formula & symmetry & case & method & separation of the neighboring ruthenium atoms pulled apart most under tensile loading to 0% strain [angstrom] & separation of the neighboring ruthenium atoms pulled apart most under tensile loading to 1% strain [angstrom] & separation of the neighboring ruthenium atoms pulled apart most under tensile loading to 2.5% strain [angstrom] & separation of the neighboring ruthenium atoms pulled apart most under tensile loading to 5% strain [angstrom] & separation of the neighboring ruthenium atoms pulled apart most under tensile loading to 7.5% strain [angstrom] \\
\hline
Ru & P6₃/mmc & pulled along [0001] under a steady isostatic pressure of 4 GPa, otherwise free to deform, stress and strain zeroed after pressurization & DFT-r2SCAN & 2.631 & 2.647 & 2.670 & 2.709 & 2.750 \\
ruthenium silicide RuSi & Pm3̄m & under uniaxial tension along [100], all other stress components relaxed & DFT-r2SCAN & 2.913 & 2.942 & 2.986 & 3.059 & 3.132 \\